Simulation summary

r2SCAN predicts that ZnCuTa (space group I4mm, tetragonal) has an interband ε2 (0.5 eV) of 72, an interband ε2 (0.75 eV) of 48, an interband ε2 (1 eV) of 23, an interband ε2 (1.25 eV) of 17, an interband ε2 (1.5 eV) of 14 and an interband ε2 (2 eV) of 11.